monoclinic Ba₂Hf₃O₈ in No. 12; r2SCAN; B0 112 GPa
cubic YBi₂Mn₃O₁₁ in No. 201; r2SCAN; B0 171 GPa
monoclinic BaYGaTaN₃ in No. 11; r2SCAN; B0 91 GPa
W3AlSi in P4/nmm; r2SCAN; B0 241 GPa